compound; case; method; remark; result
α-cristobalite SiO2(101) with 4.9 single silanols per nm²; "reaction Hf-O-H* + TiCl4 → Hf-O-TiCl3* + HCl (next cycle's ligand exchange; following O-H* + HfCl4 → O-HfCl3* + HCl and then O-HfCl3* + H2O → O-HfCl2(OH)* + HCl and then O-HfCl2(OH)* + H2O → O-HfCl(OH)2* + HCl and then O-HfCl(OH)2* + H2O → O-Hf(OH)3* + HCl; the grafted Hf is bonded to one O and one OH of the surface), 1.63 nm² cell"; transition-state theory on ωB97M-V//r²SCAN+rVV10; "r2SCAN+rVV10 missed its lab check on barriers; a lower path may exist; other bonds change too; the products lie above the transition state"; "log10(rate/s⁻¹) per free site from the gas at 1 Torr, 200 °C 4.2; log10(rate/s⁻¹) per free site from the gas at 1 Torr, 300 °C 3.6; log10(rate/s⁻¹) per free site from the gas at 1 Torr, 400 °C 3.3"
glassy InGaZnO₄; "O atom (of a hydroxyl; neighbours Zn at 2.04 Å (which has 4 O), In at 2.29 Å (6 O), In at 2.45 Å (6 O); H at 0.986 Å; 0.99 Å from the defect) at interstitial H (charge -1; as a hydroxyl; nearest metals Zn at 2.4 Å, Ga at 2.7 Å, In at 2.8 Å, In at 2.9 Å and Zn at 3.3 Å)"; LAK ΔSCF on r²SCAN geometries; "a learned potential made the glass; metals trap two of the electrons, and in HSE06 such forms are almost never as stable as charge +1; includes a lasting rearrangement of the glass; without the cell's charged background, about 0.2 eV higher per unit of positive charge"; ΔBE(O 1s) relative to the O mean in the defect-free film 0.94 eV
reaction MoCp(CO)2(NO)* → Mo(CO)2(NO)* + (Cp)* on Mo(110) precovered with 4.6 H per nm²; 1.75 nm² surface supercell; rev-vdW-DF2; "this method missed its lab check on clean surfaces' barriers; DFT didn't follow the whole path"; "intrinsic activation energy of the surface step, from the adsorbed reactant 2.80 eV; TS energy vs. gas-phase reactant -3.28 eV"
cyclo[CH(Si)CHCHCHCH] adsorbed on Ru/Si-terminated CsCl-type RuSi(110); -; RPBE//rev-vdW-DF2; "the same calculation in rev-vdW-DF2 missed its lab check; some starts fell apart, so it may be short-lived"; ΔE_form with SiH₄, CH₄ and H₂ gases as the energy reference 6.83 eV
a single Cu adatom on Ru(0001) with Mo in a quarter of its top layer; -; DFT (PBEsol); "not checked against measurements; the added element's arrangement is assumed"; lowest hopping diffusion barrier 0.234 eV
Si(100)-(2×1) with 0.5 ML OH and 0.5 ML H (one of each on every dimer, OH all on one side of the row); "band of the symmetric Si-O stretch of O bonded to two Si (mixed with the symmetric Si-C stretch of CH3 bonded to Si; motion of the slab's own bonds; one mode per cell) at the reacting site after the step O-H* + SiMe3(NMe2) → O-SiMe3* + HNMe2, 1.2 nm² supercell"; DFT (PBEsol); the product may have lower forms; harmonic normal-mode frequency 537 cm^-1
free-standing HfO₂ slab (parent phase: polar orthorhombic Pca21, orientation: (011), cation layers: 8); c-axis polarization, 1 H₂O added to each side of the slab, in-plane cell area 37 Å²; r²SCAN+rVV10; "this method missed its lab check; includes the effect of the field from its faces' net charge; rough, as the bare film leaves this phase"; ΔE per adsorbed H₂O with respect to the clean film (negative when adsorption is favored) -1.295 eV
zinc-blende SiGe; substitutional cadmium impurity at the silicon site, ordered alloy, total magnetic moment 2 μB for q = 0 and 1 μB for q = -1; DFT (r2SCAN); "the spin is unsure; less sure for a partly filled level; such energies were too low in their lab check"; "vertical emission energy for recombination of a conduction band electron with the defect in charge state 0 0.52 eV; vertical photoionization energy for electron emission from charge state -1 0.59 eV; vertical transition energy for radiative hole capture, initial charge state -1 0.18 eV; vertical photoionisation energy for hole release from charge state 0 0.26 eV"
IrCp(CO)2 adsorbed on Ir(211); -; detailed balance with unit sticking on rev-vdW-DF2; "this method missed its lab check on binding energies; a pose with a barely broken bond is lower; some starts fell apart, so it may be short-lived"; "log10 k_des (s⁻¹) at 200 °C -33.0; log10 k_des (s⁻¹) at 300 °C -24.0; log10 k_des (s⁻¹) at 400 °C -17.6"
gas-phase dissociation Si(NH2)(OMe) → Si(OMe) + NH2; -; r²SCAN-D4//ωB97X-D3(BJ); not checked against measurements; bond dissociation energy (BDE) at 0 K 4.26 eV
β-silicon nitride; substitutional mercury impurity at the silicon site, spin-polarized, total moment 1 μB at charge state -3 and 0 μB at charge state -4; r²SCAN + one-dimensional multiphonon theory with HSE06 coupling; "it has rearranged away from the named sites; one charge is never the lowest (negative U); an unsure charge correction; other routes probably dominate; the repulsion is overstated; such values missed their lab check badly, and real capture can be far faster"; direct multiphonon electron capture cross-section at room temperature, charge state -3 3.6e-24 cm²